Computed values

* brunogeierite (iron orthogermanate): r²SCAN+U resultant moment per magnetic site with spin orientations relaxed 0.00 μB
* FeGe2LaO7 [P21/c]: r²SCAN+U resultant moment per magnetic site with spin orientations relaxed 0.00 μB
* ordered Na0.5Li0.5FeSi2O6 [C2]: r²SCAN+U resultant moment per magnetic site with spin orientations relaxed 0.00 μB
* perovskite O3RuY: r2SCAN resultant moment per magnetic site with spin orientations relaxed 0.00 μB
* V3MoO6 [R3]: r²SCAN+U resultant moment per magnetic site with spin orientations relaxed 0.00 μB
* FeO6Si2Zn [C2/c]: r²SCAN+U resultant moment per magnetic site with spin orientations relaxed 0.00 μB